Calculations on the Mn-Fe-Ga compound Mn2Fe5Ga [I4/mmm] with PBEsol yield an elastic constant C13 of 183.5 GPa, an elastic constant C33 of 210.7 GPa, an elastic constant C44 of 173.4 GPa, a max. atomic spin moment m_s of 2.470 Bohr magnetons, a Poisson's ratio (Hill) of 0.325 and a longitudinal sound speed in the polycrystalline material of 5.808 km/s.
Calculations on LiAgC2N2 [R-3m] with PBEsol yield an elastic constant C13 of 18.23 GPa, an elastic constant C33 of 190.0 GPa, an elastic constant C44 of 1.44 GPa, a median of the energy distribution of optical transitions of 5.668 eV and a Poisson's ratio (Hill) of 0.368.